Computed values

MACE-MPA-0+D3(BJ) (machine-learned potential) run on TiSiO₄(010) surface (space group Cmmm), film thickness 9.4 Å finished: γ_surf = 1.35 J/m2